Calculated properties

Calculations on a neutral Hf vacancy (V_{Hf}) (site 4 of 4) in Hf4PtSe6Te4 in P3m1, No. 156 (45-atom cell, from the pure elements) with r²SCAN+D3(BJ) (remark: doubtful) yield an E_f of 4.98 eV.
With DFT (r2SCAN), we obtain for a neutral Sc antisite on the Y site (Sc_{Y}) (site 1 of 2) in In3N7Sc2Y2 in R3m, No. 160 (42-atom cell, from the pure elements) an E_f of -0.37 eV.